{"compound": "the gas-phase protolysis RhCp(CO)2 + CH3SH → Rh(CH3S)(CO)2 + CpH", "method": "transition-state theory with Eckart tunneling on ωB97M-V//ωB97X-D3(BJ)", "remark": "this method missed its lab check on rates; part of the path wasn't followed, so the barrier may be higher", "log10 of the reaction probability per collision (100 °C, high-pressure limit)": -16.8, "log10 of the reaction probability per collision (200 °C, high-pressure limit)": -14.5, "log10 of the reaction probability per collision (300 °C, high-pressure limit)": -12.9, "log10 of the reaction probability per collision (400 °C, high-pressure limit)": -11.8}
{"compound": "hydroxylated (001) surface of anatase TiO2, bearing 4.7 terminal OH groups per square nanometre", "system": "reaction O-Ti(OEt)3* + H2O → O-Ti(OH)(OEt)2* + EtOH (co-reactant's ligand exchange; following O-H* + Ti(OEt)4 → O-Ti(OEt)3* + EtOH; the grafted Ti is bonded to one O and one OH of the surface), 1.28 nm² cell", "method": "transition-state theory on HSE06-D3(BJ)//r2SCAN+rVV10", "remark": "r2SCAN+rVV10 missed its lab check on barriers; the products lie above the transition state", "log10 of the rate of crossing the barrier in s⁻¹ (from the gas at 1 Torr, per free site, 100 °C)": -0.7, "log10 of the rate of crossing the barrier in s⁻¹ (from the gas at 1 Torr, per free site, 200 °C)": -0.2, "log10 of the rate of crossing the barrier in s⁻¹ (from the gas at 1 Torr, per free site, 300 °C)": 0.1, "log10 of the rate of crossing the barrier in s⁻¹ (from the gas at 1 Torr, per free site, 400 °C)": 0.4, "log10 of the rate constant of crossing the barrier in s⁻¹ (from the adsorbed state, 100 °C)": 5.9, "log10 of the rate constant of crossing the barrier in s⁻¹ (from the adsorbed state, 200 °C)": 7.4}
{"compound": "the reaction Al(C2H5)(Cp)* → Al(C2H5)* + (Cp)* on Al/Cu-terminated θ-CuAl2(101)", "method": "RPBE//rev-vdW-DF2", "activation barrier from the adsorbed reactant [eV]": 0.14}
{"compound": "interstitially incorporated O2 molecule in underdense amorphous InGaZnO4 (density 5.24 g cm⁻³)", "method": "HSE06 (relaxed in HSE06)", "remark": "a learned potential made the glass; not checked against measurements; only 4 of 8 sites gave a value; it may sooner change its charge at most sites; a lower hop is often missed; one hop doesn't show how mobile it is; the sites that gave a value needn't be typical", "standard deviation over sites beside voids of the lowest single-hop barrier (charge 0, O2 moves to another place) [eV]": 0.66}